Within RPBE ΔSCF on r²SCAN+rVV10 geometries, a C atom (in CO; bonded to O, and to 3 Pt of the surface; one of 2 alike) of the adsorbed product of the step Co(C5H5)(CO)* → Co(C5H5)* + CO* (earlier: CoCp(CO)2 dissociates at its bond to CO) on clean Pt(111) (θ = 0.94 nm⁻²) (remark: not checked against measurements; the program warned about the relaxation's electronic state; the product may have lower forms) is found to have a C 1s binding energy plus the adsorbate-free surface's work function, minus the 1s binding energy of C bonded to O and Co in gas-phase CoCp(CO)2 of -1.30 eV.
An O atom (of a hydroxyl; neighbours Ga at 1.86 Å (which has 4 O), Zn at 1.95 Å (4 O); H at 0.973 Å; 0.97 Å from the defect) at interstitial H (charge +1; as a hydroxyl; nearest metals Ga at 2.4 Å, Zn at 2.6 Å, Zn at 2.9 Å, Ga at 3.2 Å and Zn at 3.2 Å) in amorphous GaZnO_x (Ga/Zn = 1/1) (broadening of 1 eV, energy axis shifted so the ZnO peak matches experiment) was studied in LAK with a full core hole on r²SCAN geometries (remark: such values missed their lab check; a learned potential made the glass; includes a lasting rearrangement of the glass), where its leading-edge position of the O K-edge XAS at σ_abs = 0.25 Mb equals 534.35 eV, its O K-edge XAS intensity-weighted average energy (IWAE, 528–548 eV) equals 539.47 eV, its energy of the 1st of 2 peaks in the oxygen K-edge X-ray absorption spectrum equals 537.1 eV and its O K-edge XAS peak position (peak 2 of 2) equals 546.1 eV.
An O antisite on the N site (O_N) in Si2N2O [Cmc21, No. 36] (μ_tot(q = +1) = 0 μB, μ_tot(q = 0) = 1 μB) was studied in HISS + one-dimensional multiphonon theory with HSE06 coupling (remark: one charge is never the lowest (negative U); one vibration describes it poorly; such values missed their lab check badly, and real capture can be far faster), where its hole trapping cross-section at 300 K, direct multiphonon mechanism, trap charge 0 before capture equals 9.1e-24 cm².
Within LC-ωPBE-D3(BJ)/SMD//B3LYP-D4, the SiH2(GeH3)-GeH3 + H2O2 reaction in water (Si–Ge bond oxidation, cluster model of SiGe) (concerted oxidation pathway, an alternative to the lowest one located, 6 additional explicit waters, etchant concentration 1 mol/L) (remark: this method missed its lab check; a structure keeps a stray imaginary mode; ωB97M-V's barriers for Ge and SiGe are far above those from measured etch rates) is found to have a ΔG‡ at 25 °C (maximum rise in G from the reactants or any prior minimum) of 153.1 kJ/mol.
the reaction Si3H8* → SiH3SiH2* + SiH3* on Ru/Si-terminated CsCl-type RuSi(110) precovered with 2.1 tmm per nm² (0.97 nm² cell, tmm: trimethylenemethane) was studied in harmonic transition-state theory on RPBE//rev-vdW-DF2 (remark: a bond is so stretched that an adsorbate may be little more than its pieces; the barrier may be far too high, as the path may not begin at the reactant's lowest pose; the layer rearranges into a higher form than its reference, and a lower one may exist), where its base-10 logarithm of the per-site reverse rate constant in s⁻¹ at 300 °C and unit coverages equals -7.1.
An O atom (bonded to 2 In and 1 Ga; 3.06 Å from the defect) at an O vacancy holding one H (charge -1; as H on metal; the missing O was bonded to 2 In and 1 Ga; nearest metals Ga at 1.9 Å, In at 2.1 Å, In at 2.3 Å, In at 3.2 Å and Ga at 3.3 Å) in amorphous InGaO_x (In/Ga = 2/1) was studied in LAK on r²SCAN geometries (remark: such values missed their lab check; a learned potential made the glass; metals trap two of the electrons, and in HSE06 such forms are almost never as stable as charge +1), where its nuclear quadrupole coupling constant C_Q of ¹⁷O equals 3.65 MHz.
A La-on-C substitution (La_C) in 4H-SiC [P63mc, No. 186] (4H structure, La displaced from the hexagonal carbon site on relaxation, defect charge +3, 1×10²⁰ defects per cm³, excluding scattering by free carriers) was studied in HSE06 (partly with r²SCAN force constants) + T-matrix and Boltzmann transport (remark: the same calculation in r2SCAN missed its lab check on dopants that give free carriers; from a small supercell, whose images affect the defect strongly), where its avg. phonon-defect scattering rate (ΔM only, f = 2 THz) equals 2.0 ns⁻¹, its avg. phonon-defect scattering rate (ΔM only, f = 3 THz) equals 18 ns⁻¹, its avg. phonon-defect scattering rate (ΔM only, f = 4 THz) equals 170 ns⁻¹, its avg. phonon-defect scattering rate (ΔM only, f = 6 THz) equals 220 ns⁻¹, its avg. phonon-defect scattering rate (ΔM only, f = 8 THz) equals 73 ns⁻¹ and its avg. phonon-defect scattering rate (ΔM only, f = 12 THz) equals 77 ns⁻¹.
tetragonal HfO2:Y,P (P42/nmc, 6.25% Y and 6.25% P relative to all cations) (zero stress, one Hf28Y2P2O64 special quasirandom structure (SQS)) was studied in DFT (PBEsol) (remark: the same calculation in r2SCAN+rVV10 missed its lab check; the tetragonal cell is distorted, and is tetragonal only on average), where its average low-frequency dielectric constant at constant strain equals 32.1, its lowest principal static dielectric constant at constant strain equals 23.2, its intermediate principal clamped static permittivity ε^S equals 35.3 and its maximum principal static dielectric constant, strain-clamped equals 37.9.